{"formula": "TaMoCN", "sg": "R3m", "xc": "WC", "DOS within ~0.2 eV of E_F [states/eV per atom]": 0.349, "average v_F [10⁵ m/s]": 5.768}
{"formula": "Ni4SiGe3", "sg": "Pm", "case": "+1.2% shear deformation between [001] and [010]", "xc": "r2SCAN meta-GGA", "DOS within ~0.2 eV of E_F [states/eV per atom]": 0.267, "energy difference ΔE with respect to the unstrained lattice [meV per atom]": 0.530, "shear stress [GPa]": 1.081}